Computed values

tetragonal CsSr2LaRu8As8 in P4/mmm
functional: r2SCAN
computed band gap: 0.0 eV

PrPdGa2 in Cmcm, (131) surface
functional: r2SCAN
surface energy: 1.1 J/m2